Calculated properties

r2SCAN meta-GGA run on amorphous form of InGaZnO4, O atom (neighbours Ga at 1.85 Å (which has 4 O), Ga at 1.89 Å (4 O), Zn at 1.93 Å (4 O)), defect-free quenched configuration #5 (remark: not checked against measurements; a learned potential made the glass) finished: initial-state O 1s binding-energy shift (relative to its element's mean in the defect-free film) = 0.51 eV